Computed values

antipolar orthorhombic (Pbca) ZrO2 with Ba on 3.12% of the cation sites and compensating vacancies on 1.56% of the O sites (clamped to the polar phase's (111) plane at -2% biaxial strain, in its own lowest orientation, one quasi-random Zr31BaO63 cell) was studied in DFT-PBEsol (remark: not checked against measurements), where its energy above the polar Pca2_1 film equals -23.1 meV per formula unit.
Ge-doped polar orthorhombic ZrO2 (Pca2₁) with Ge on 6.25% of cation sites (clamped to the polar phase's (001) plane at +1% biaxial strain, in its own lowest orientation, one quasi-random Zr30Ge2O64 cell) was studied in DFT-PBEsol (remark: not checked against measurements), where its energy above the polar Pca2_1 film equals -3.8 meV per formula unit.
Within r2SCAN+rVV10, antipolar orthorhombic Pbca ZrO2 (clamped to the polar phase's (001) plane at -3% biaxial strain, in its own lowest orientation) (remark: not checked against measurements) is found to have an energy above the polar Pca2_1 film of -90.4 meV per formula unit.
antipolar orthorhombic (Pbca) Hf0.5Zr0.5O2 doped with 6.25 cat.% La, charge-compensated by oxygen vacancies on 1.56% of the O sites (clamped to the polar phase's (111) plane at 0% biaxial strain, in its own lowest orientation, one quasi-random Hf15Zr15La2O63 cell) was studied in DFT-r2SCAN (remark: not checked against measurements), where its energy above the polar Pca2_1 film equals -6.4 meV per formula unit.
HfO2 in space group Pca2₁ (No. 29) (clamped to the polar phase's (011) plane at +2% biaxial strain, in its own lowest orientation) was studied in DFT-r2SCAN (remark: not checked against measurements), where its energy above the polar Pca2_1 film equals 0.0 meV per formula unit.
monoclinic (P21/c) ZrO2 with Ca on 3.12% of the cation sites and compensating vacancies on 1.56% of the O sites (clamped to the polar phase's (001) plane at +1% biaxial strain, in its own lowest orientation, one quasi-random Zr31CaO63 cell) was studied in DFT-r2SCAN (remark: not checked against measurements), where its energy above the polar Pca2_1 film equals -41.1 meV per formula unit.
Within DFT (LDA), polar orthorhombic (Pca21) HfO2 with Si on 6.25% of the cation sites (clamped to the polar phase's (001) plane at -1% biaxial strain, in its own lowest orientation, one quasi-random Hf30Si2O64 cell) (remark: not checked against measurements) is found to have an energy above the polar Pca2_1 film of 0.0 meV per formula unit.
Within HSE06 on r2SCAN+rVV10 geometries, antipolar orthorhombic (Pbca) HfO2 with Mg on 3.12% of the cation sites and compensating vacancies on 1.56% of the O sites (clamped to the polar phase's (111) plane at 0% biaxial strain, in its own lowest orientation, one quasi-random Hf31MgO63 cell) (remark: not checked against measurements) is found to have an energy above the polar Pca2_1 film of -10.5 meV per formula unit.
antipolar Pbca-Hf0.5Zr0.5O2 with 6.25% of the host cations replaced by cerium (clamped to the polar phase's (111) plane at +1% biaxial strain, in its own lowest orientation, one quasi-random Hf15Zr15Ce2O64 cell) was studied in DFT-r2SCAN (remark: not checked against measurements), where its energy above the polar Pca2_1 film equals -5.8 meV per formula unit.
Within DFT-PBEsol, the P21/c phase of Hf0.5Zr0.5O2 (clamped to the polar phase's (111) plane at +2% biaxial strain, in its own lowest orientation, one quasi-random Hf16Zr16O64 cell) (remark: not checked against measurements) is found to have an energy above the polar Pca2_1 film of -21.6 meV per formula unit.
t-HfO2:Ba (P42/nmc) with 3.12% Ba on the cation sublattice and 1.56% charge-compensating V_O on the O sublattice (clamped to the polar phase's (111) plane at +1% biaxial strain, in its own lowest orientation, one quasi-random Hf31BaO63 cell) was studied in DFT-r2SCAN (remark: the same calculation in r2SCAN+rVV10 missed its lab check; the tetragonal cell is distorted, and is tetragonal only on average), where its energy above the polar Pca2_1 film equals 50.2 meV per formula unit.
t-ZrO2:Mg (P42/nmc) with 3.12% Mg on the cation sublattice and 1.56% charge-compensating V_O on the O sublattice (clamped to the polar phase's (111) plane at +2% biaxial strain, in its own lowest orientation, one quasi-random Zr31MgO63 cell) was studied in DFT-r2SCAN (remark: the same calculation in r2SCAN+rVV10 missed its lab check; the tetragonal cell is distorted, and is tetragonal only on average), where its energy above the polar Pca2_1 film equals 6.5 meV per formula unit.
Within DFT (LDA), monoclinic (P21/c) ZrO2 with Ti on 6.25% of the cation sites (clamped to the polar phase's (111) plane at -1% biaxial strain, in its own lowest orientation, one quasi-random Zr30Ti2O64 cell) (remark: not checked against measurements; the monoclinic phase is strongly distorted) is found to have an energy above the polar Pca2_1 film of 27.4 meV per formula unit.
polar orthorhombic (Pca21) ZrO2 with Sr on 3.12% of the cation sites and compensating vacancies on 1.56% of the O sites (clamped to the polar phase's (111) plane at -3% biaxial strain, in its own lowest orientation, one quasi-random Zr31SrO63 cell) was studied in DFT (LDA) (remark: not checked against measurements), where its energy above the polar Pca2_1 film equals -0.3 meV per formula unit.
Within DFT-PBEsol, Gd-doped polar orthorhombic Hf0.5Zr0.5O2 (Pca2₁) with Gd on 6.25% of cation sites and charge-compensating vacancies on 1.56% of O sites (clamped to the polar phase's (001) plane at -2% biaxial strain, in its own lowest orientation, one quasi-random Hf15Zr15Gd2O63 cell) (remark: not checked against measurements) is found to have an energy above the polar Pca2_1 film of -23.1 meV per formula unit.
Within DFT-PBEsol, Hf0.5Zr0.5O2 with the monoclinic P21/c structure, Ga acceptors on 6.25% of the cation sublattice, O-site vacancies (1.56%) providing charge compensation (clamped to the polar phase's (001) plane at +2% biaxial strain, in its own lowest orientation, one quasi-random Hf15Zr15Ga2O63 cell) (remark: not checked against measurements) is found to have an energy above the polar Pca2_1 film of -79.7 meV per formula unit.